First-principles data

According to AM05, Mo8N5 in P-4m2, #115 (remark: doubtful: it includes the strain energy of another functional's geometry) has a formation enthalpy of -0.48 eV/atom.
According to r2SCAN+rVV10+SOC, BiTaC2 in R3m, #160 (remark: doubtful: it includes the strain energy of another functional's geometry) has a formation enthalpy of 0.67 eV/atom.
At the DFT-LDA level, Sn2WTeS8 in Pmm2 (remark: doubtful: the cells may differ in a second way, such as a distortion that only some of them made, so their differences needn't come from the stated change) shows a formation enthalpy of -0.29 eV/atom.
At the GGA-PBE level, ErFe6Co6B6 in R-3m, #166 shows a formation enthalpy of -0.29 eV/atom.
At the GGA-PBEsol level, LaFeSc2O6 in I-42m, #121 (remark: not the ground state) shows a formation enthalpy of -2.74 eV/atom.
At the SevenNet-l3i5+D3(BJ) (machine-learned potential) level, SbVBr8 in P2 shows a formation enthalpy of -0.84 eV/atom.
At the optB88-vdW level, Pb2Si3C3Sn2 in P3m1, #156 (remark: doubtful: it includes the strain energy of another functional's geometry) shows a formation enthalpy of 0.40 eV/atom.
At the SevenNet-l3i5 (machine-learned potential) level, Sr2NbTiO6 in P4/mmm, #123 shows a formation enthalpy of -2.96 eV/atom.
At the GGA-PBEsol level, hafnium germanate in Pmn21, #31 shows a formation enthalpy of -2.66 eV/atom.
According to GGA-PBE, Ho5Co18Ni3B4 in P6/mmm has a formation enthalpy of -0.29 eV/atom.
At the r2SCAN+rVV10 level, LiScAuSn in F-43m (remark: doubtful: it includes the strain energy of another functional's geometry) shows a formation enthalpy of -0.56 eV/atom.
According to r²SCAN, InAlSe3 in P63/mmc, #194 (remark: doubtful: it includes the strain energy of another functional's geometry) has a formation enthalpy of -0.71 eV/atom.
According to r²SCAN, TaWRu2Co2 in Imm2, #44 (remark: doubtful: it includes the strain energy of another functional's geometry) has a formation enthalpy of 0.06 eV/atom.
At the GGA-PBEsol level, CdZnO2 in R-3m shows a formation enthalpy of -1.18 eV/atom.
At the GGA-PBEsol level, K2Sb2HfS6 in P-3, #147 shows a formation enthalpy of -1.00 eV/atom.
At the DFT-LDA level, BaSrZr2O6 in Pmm2, #25 shows a formation enthalpy of -3.68 eV/atom.
At the GGA-PBE level, Hf6Ni16Ge7 in Fm-3m, #225 shows a formation enthalpy of -0.59 eV/atom.
At the GGA-PBE level, HfZrTiN3 in P3m1 shows a formation enthalpy of -1.73 eV/atom.
At the PET-MAD-S 1.6 (machine-learned potential) level, Hf2Zr2C3N in R3m, #160 shows a formation enthalpy of -1.36 eV/atom.
According to PET-MAD-S 1.6 (machine-learned potential), HfMo2N3 in C2/m, #12 has a formation enthalpy of -0.88 eV/atom.
According to rev-vdW-DF2, CaSSe4 in Pmn21 has a formation enthalpy of -0.43 eV/atom.
According to MACE-MPA-0 (machine-learned potential), ordered Hg0.5Zn0.5S in P2, #3 has a formation enthalpy of -0.31 eV/atom.
At the GGA-PBEsol level, PtPd2IrSi4 in Pm shows a formation enthalpy of -0.72 eV/atom.
At the PBE+D3(BJ) level, Tl2Na2OBr2 in I4/mmm, #139 shows a formation enthalpy of -1.06 eV/atom.
According to LAK, TaWGe in P3m1, #156 has a formation enthalpy of 0.38 eV/atom.
According to LAK, La2AgCuSb4 in P-4m2, #115 (remark: doubtful: it includes the strain energy of another functional's geometry) has a formation enthalpy of -0.73 eV/atom.
According to r²SCAN, ScLuO3 in P21/m, #11 has a formation enthalpy of -3.88 eV/atom.
At the GGA-PBEsol level, SnGe3Si2As8 in Pm, #6 shows a formation enthalpy of 0.17 eV/atom.
According to GGA-PBE, C5HfN8 in I-4 (remark: doubtful: it includes the strain energy of another functional's geometry) has a formation enthalpy of 0.25 eV/atom.
According to PET-OMat-S (machine-learned potential), FeMo2 in P-3m1, #164 (P-3m1 ordering, 42% unlike pairs) has a formation enthalpy of 0.13 eV/atom.
At the SevenNet-l3i5 (machine-learned potential) level, GaB3N3Sb in Pmm2, #25 (remark: doubtful: it includes the strain energy of another functional's geometry) shows a formation enthalpy of 0.15 eV/atom.
According to r²SCAN, PZT 50/50 in Imm2, #44 has a formation enthalpy of -2.66 eV/atom.